Computed values

crystal & space group & theory & remark & magnetic moment [μ_B/atom] \\
\hline
Sr$_2$CoNbO$_6$ & Fm-3m, cubic & r2SCAN meta-GGA & - & 0.00 \\
Pb$_7$CuI$_{16}$ & C2/m, monoclinic & rev-vdW-DF2 & the magnetic order is undecided & 0.04 \\
BaCu & Cmcm, orthorhombic & r2SCAN meta-GGA & - & 0.07 \\
CuSiBS$_4$ & I-4, tetragonal & r²SCAN+rVV10 & - & 0.00 \\
Pb2LaO3I & P21/m & HSE06+D3 & - & 0.00 \\
Pd$_5$AlP & P4/mmm, tetragonal & r2SCAN meta-GGA & - & 0.00 \\
Ni$_{13}$Bi$_3$As$_{12}$ & R-3m, rhombohedral & r2SCAN meta-GGA & - & 0.00 \\
KPt3Si & Pm-3m & r²SCAN+rVV10 & - & 0.00 \\